According to scalar-relativistic r2SCAN, an isolated system of one neutral argon atom and one neutral iron atom (lowest electronic state found, the interaction energy over the bare nuclei's repulsion) (remark: not checked against measurements) has a screening function Φ(R = 3 Å) of 2.15e-05.
At the r2SCAN+rVV10 on rescaled PBEsol geometries level, the Au solute atom at the (111) surface of Ni in Fm3̄m (unreconstructed, with the B step (close-packed, with a triangular microfacet), on the vicinal (332) surface with terraces 11.3 Å wide, one Au per 7.3 Å of step, with Au in place of a top-layer Ni atom at the step's foot) shows a μ(Au) of 0.0 Bohr magnetons.
At the r2SCAN on r2SCAN+rVV10 geometries level, one Ne atom in a-SiO₂ (at one cell's bottleneck, in a ring of 9 Si and 9 O atoms, centred 2.62 Å from the nearest atom of the undisturbed glass, closest contact Ne to O 2.69 Å) (remark: not checked against measurements; a learned potential made the glass) shows an activation energy for permeation, from the gas phase to the top of the easiest path through the glass of 0.03 eV and a diffusion barrier (highest point on the lowest-barrier path through the glass, relative to the lowest-energy site) of 0.08 eV.
According to rev-vdW-DF2, Ta(NMe2)5 adsorbed on bare Mo(110) (coverage 0.89 per nm², intact) (remark: partly dissociated, with a bond stretched by over 18%; at best metastable, as a reacted form is lower in r2SCAN+rVV10) has a closest bonding distance of adsorbate Ta to surface Mo of 2.88 angstrom.
According to harmonic transition-state theory on RPBE//rev-vdW-DF2, the reaction Mo(N(CH3)2)(NH3)* → Mo(HN(CH3)2)(NH2)* on Mo/N-terminated β-Mo2N(001) has a log10 of the rate constant of the forward reaction in s⁻¹ at 200 °C of 3.4, a log10 of the rate constant of the forward reaction in s⁻¹ at 300 °C of 5.2, a log10 of the rate constant of the forward reaction in s⁻¹ at 400 °C of 6.6 and a base-10 logarithm of the reverse reaction rate constant in s⁻¹ at 300 °C of 2.6.
At the rev-vdW-DF2 level, decomposition of adsorbed SiF(CH₃)₂ to adsorbed SiFCH₃ and adsorbed CH₃ on the Ir(111) surface (remark: not checked against measurements) shows a surface reaction energy ΔE, each adsorbate in its own cell of -0.47 eV.
At the rev-vdW-DF2 level, the reaction Rh(CH2CHCH2)3(g) + 18 HCOOH(g) → Rh(s) + 27 CO(g) + 33/2 H2(g) + 9 H2O(g) (remark: this method missed its lab check, putting depositions too far uphill) shows a ΔEel for the reaction of 28.44 eV, a ΔG at 200 °C with each gas at 1 bar of 1.17 eV, a ΔG at 300 °C with each gas at 1 bar of -3.51 eV and a ΔG at 400 °C with each gas at 1 bar of -8.20 eV.
At the ωB97M-V//r2SCAN+rVV10 level, the reaction InCl3(CO)* + 3 H* (on O) → In vacancy holding 3 H + InCl3(CO)(g) at a top In atom (originally bonded to 5 O) on clean bixbyite In₂O₃(111) (1.78 nm² cell) (remark: not checked against measurements; a state may be metastable; the last uptake includes an O atom's return to its site) shows an etch product desorption energy of 2.58 eV.
At the r2SCAN-D4/SMD//B3LYP-D4 with no outer waters level, the aqueous conversion of [WOF(OH)2(H2O)2] (distorted octahedral, doublet) to [WOF(OH)2(H2O)] (trigonal bipyramidal, doublet) (balanced by liquid water) (remark: not checked against measurements) shows a standard Gibbs free energy change at 25 °C of 10.8 kJ mol⁻¹.
According to HSE06, an As dopant on an Al site in ScAl₇N₈ (scandium aluminum nitride) in Cm (an ordered alloy, on the 2a site with 4 N neighbours at a mean 1.91 Å) (remark: the host's gap may be too narrow) has a trap level Et − Ev (0/2+) of 3.01 eV, a trap depth Ec − Et (0/2+) of 2.36 eV, a trap level Et − Ev (2-/0) of 4.23 eV and a trap depth Ec − Et (2-/0) of 1.15 eV.
At the r2SCAN+rVV10 level, wurtzite GaN with 8.33% Gd on the cation sublattice ((0001) film at -1% biaxial strain, one quasi-random Ga44Gd4N48 cell) (remark: this method missed its lab check) shows an ε∞ perpendicular to c of 5.59 and an optical dielectric constant along the c-axis of 5.80.
At the ωB97M-V//ωB97X-D3(BJ) level, gaseous Si(vinyl)F3 (name: trifluoro(vinyl)silane) (remark: not checked against measurements; the ion is at best metastable) shows a VDE of the anion of 0.34 eV.
At the r2SCAN level, F interstitial in amorphous In-Ga-Zn-O (In:Ga:Zn = 10:1:1) (at a site where it rests at charge -1 as a fluoride ion, with F bonded to In at 2.19 Å, In at 2.28 Å, In at 2.32 Å, Fermi level at the conduction band minimum, against ½F2) (remark: a learned potential made the glass; not checked against measurements; one site in one model) shows a defect formation energy E^f[X^q] for q = -1 of -2.39 eV.
According to r2SCAN, a C dopant on an O site in m-HfO₂ (on the 4e site with 3 Hf + 1 O neighbours at a mean 2.19 Å) (remark: this charge state isn't settled) has a net atomic charge of C from Bader analysis, defect charge state +4 of 1.07 e, a net atomic charge of C from Bader analysis, defect charge state +3 of 0.48 e, a net atomic charge of C from Bader analysis, defect charge state +1 of -0.53 e, a net atomic charge of C from Bader analysis, defect charge state 0 of -1.13 e, a net atomic charge of C from Bader analysis, defect charge state -1 of -1.50 e and a net atomic charge of C from Bader analysis, defect charge state -2 of -1.82 e.
According to DD-PBE0, substitutional F at the O site in a-InGaZnO with In:Ga:Zn = 1:2:1 (Fermi level at the conduction band minimum, against ½F2 and ½O2) (remark: a learned potential made the glass; not checked against measurements) has a standard deviation of the formation energy over sites, charge state +1 of 0.27 eV.
At the HSE06 (partly with r2SCAN force constants) + T-matrix and Boltzmann transport level, a B dopant on a Ge site in zinc-blende GeSi in F4̄3m (ordered model, charge -1, no free-carrier scattering, 1e20 defects/cm³) (remark: the same calculation in r2SCAN missed its lab check on dopants that give free carriers; the real, disordered material conducts heat much less well) shows a lattice thermal conductivity reduction at 300 K of 40 % and an extra thermal resistivity at T = 300 K of 5.1 m K/kW.